r²SCAN predicts that an O atom (neighbours Zn at 1.96 Å (which has 4 O), In at 2.10 Å (5 O), Ga at 2.14 Å (5 O), In at 2.16 Å (6 O)) in amorphous In-Ga-Zn oxide (In:Ga:Zn = 1:2:1) (defect-free, quenched sample 2) (remark: not checked against measurements; a learned potential made the glass) has an initial-state O 1s binding-energy shift (relative to its element's mean in the defect-free film) of 0.01 eV.
scalar-relativistic r2SCAN gives a two-atom system of uncharged He and Sb in free space (lowest electronic state found) an energy of the next electron configuration found above the lowest (0.1 Å apart) of 0.71 eV, an energy of the next electron configuration found above the lowest (0.125 Å apart) of 0.81 eV, an energy of the next electron configuration found above the lowest (0.15 Å apart) of 0.83 eV, an energy of the next electron configuration found above the lowest (1.8 Å apart) of 0.21 eV, an energy of the next electron configuration found above the lowest (2 Å apart) of 0.45 eV and an energy of the next electron configuration found above the lowest (2.2 Å apart) of 0.91 eV.
r2SCAN ΔSCF on r2SCAN+rVV10 geometries predicts that a Cl atom (in Cl5Si2; bonded to Si; accepting an H bond from O; Cl-Si 2.19 Å; one of 3 alike) of the adsorbed product of the step O-H* + Si2Cl6 → O-Si(SiCl3)Cl2* + HCl (SiCl3 = trichlorosilyl) on hydroxylated α-Al2O3(0001), with 15.3 bridging OH per nm² (coverage 0.73 per nm²) (remark: not checked against measurements; the product may have lower forms) has a core-level Cl 2p3/2 binding-energy shift (relative to Cl bonded to Si in gaseous Si2Cl6) of -4.01 eV, an initial-state part of the Cl 2p3/2 shift (relative to Cl bonded to Si in gaseous Si2Cl6) of -2.98 eV and a final-state (screening) part of the Cl 2p3/2 shift (relative to Cl bonded to Si in gaseous Si2Cl6) of -1.03 eV.
GGA-PBEsol predicts that the step edge parallel to [011] between (100) terraces of iridium (Ir) [Fm-3m] (unreconstructed, one layer high, from the vicinal (7 -1 1) surface with terraces 9.5 Å wide) has a lowering of the step energy by relaxation (per period) of 94 meV, a number of missing neighbours per period (within 3.25 Å, beyond the terraces') of 1, a step period of 2.71 Å and a step height of 1.92 Å.